Task: estimate the DFT (r2SCAN) result for the (001) surface of Ti2As in Pnma (12.2 Å film).
Answer: vacuum work function 4.02 eV

Task: estimate the r2SCAN+SOC result for rhombohedral Ca4Pd2Au(0001) surface in #166 (8.1 Å film).
Answer: vacuum work function 2.56 eV

Q: What does DFT (PBEsol) give for trigonal Ag3Cu2Al3(11-20) surface in #156 (4.3 Å film)?
A: The vacuum work function is 4.46 eV.

Task: estimate the hybrid DFT (HSE06) result for a (100) thin film of Au2Cu8Ge (about 13 Å thick (on the ordered crystal's own axes), with Hg for the outermost Au).
Answer: vacuum work function 4.63 eV

Task: estimate the optB88-vdW result for hexagonal Mg2RuGa(10-10) surface in #194 (3.7 Å film).
Answer: vacuum work function 3.48 eV

Task: estimate the r2SCAN+SOC result for tetragonal Hf3Nb2C3N2(001) surface in #139 (11.3 Å film).
Answer: vacuum work function 3.52 eV

Q: What does DFT (PBEsol) give for orthorhombic BaBi5(100) surface in #71 (7.6 Å film) (remark: doubtful: the cell's symmetry or starting geometry may have kept it from a lower structure)?
A: The vacuum work function is 3.80 eV.

Task: estimate the DFT-LDA result for monoclinic Au3Ag2In2(100) surface in #12 (9.2 Å film).
Answer: vacuum work function 4.70 eV